Computed values

Compound & Space group & System & Functional & Remark & Result \\
\hline
In6N2P3As & P3m1 & O substituting for N (site 2 of 2), 1 in 8 & WC & - & calculated ε(lowest unoccupied) − ε(highest occupied) 0.000 eV \\
ordered In$_{0.8}$Ga$_{0.2}$N & No. 160 & - & rev-vdW-DF2 & - & calculated ε(lowest unoccupied) − ε(highest occupied) 0.000 eV \\
InClBr2 & P1 & Se substituting for Cl (site 2 of 2), 1 in 8 & B1WC & - & calculated ε(lowest unoccupied) − ε(highest occupied) 1.817 eV; total spin magnetic moment of the cell 1 Bohr magnetons; largest on-site spin moment 0.546 Bohr magnetons \\
Pt1 S1 Se1 & No. 12 & As-on-Se substitution (As$_\text{Se}$) (site 1 of 2), 1 in 8 & HSE06+D3(BJ) & - & calculated ε(lowest unoccupied) − ε(highest occupied) 0.000 eV \\
Cd1 Cu2 Ge1 S1 Se3 & No. 1 & - & SOGGA & - & calculated ε(lowest unoccupied) − ε(highest occupied) 0.025 eV \\
cadmium diarsenide & No. 98 & Hf-on-Cd substitution (Hf$_\text{Cd}$), 1 in 8 & DFT-PBEsol & - & calculated ε(lowest unoccupied) − ε(highest occupied) 0.000 eV \\
barium hexafluorostannate & No. 225 & neutral Cu at an interstitial site (Cu$_\text{i}$), 32-atom cell & AM05 & - & calculated ε(lowest unoccupied) − ε(highest occupied) 0.321 eV \\
ordered Si$_{0.5}$Sn$_{0.5}$ & No. 164 & P-on-Si substitution (P$_\text{Si}$) (next to 4 Sn), 6.25% P & DFT-HSE06 & - & calculated ε(lowest unoccupied) − ε(highest occupied) 0.000 eV \\
Ni1 Ru1 Si2 Ta2 & No. 160 & neutral Si antisite on the Ni site (Si$_\text{Ni}$), 24-atom cell & DFT-r2SCAN & - & calculated ε(lowest unoccupied) − ε(highest occupied) 0.000 eV \\
Ga6 N1 P5 & No. 156 & neutral Ga vacancy defect (Vac$_\text{Ga}$) (site 6 of 6), 48-atom cell & DFT-r2SCAN & - & calculated ε(lowest unoccupied) − ε(highest occupied) 0.000 eV \\
Ga2 N8 Si3 Zn3 & No. 35 & neutral Zn antisite on the Ga site (Zn$_\text{Ga}$) (next to 2 N), 32-atom cell & DFT-r2SCAN & - & calculated ε(lowest unoccupied) − ε(highest occupied) 0.000 eV \\
ordered Cd$_{0.375}$Zn$_{0.625}$Te & No. 25 & neutral Zn antisite on the Te site (Zn$_\text{Te}$) (site 2 of 6), 32-atom cell & r2SCAN+rVV10 & - & calculated ε(lowest unoccupied) − ε(highest occupied) 0.000 eV \\
gamma-Ge3N4 & Fd-3m & Ta substituting for Ge (4-fold site), 1 in 12 & DFT-HSE06 & doubtful: the run may have ended in a false, metastable or unconverged electronic or spin state & calculated ε(lowest unoccupied) − ε(highest occupied) 0.000 eV \\
Ge11 Si1 & No. 6 & As-on-Si substitution (As$_\text{Si}$), 1 in 4 & WC & - & calculated ε(lowest unoccupied) − ε(highest occupied) 0.000 eV \\
Ge5Si7 & Pm & C substituting for Ge (site 1 of 5), 1 in 10 & SG4 & - & calculated ε(lowest unoccupied) − ε(highest occupied) 0.035 eV \\
O7 V2 Y2 & No. 12 & S-on-O substitution (S$_\text{O}$) (site 3 of 3), 1 in 21 & DFT-HSE06 & - & calculated ε(lowest unoccupied) − ε(highest occupied) 1.244 eV; total spin magnetic moment of the cell 6 Bohr magnetons; largest on-site spin moment 1.385 Bohr magnetons \\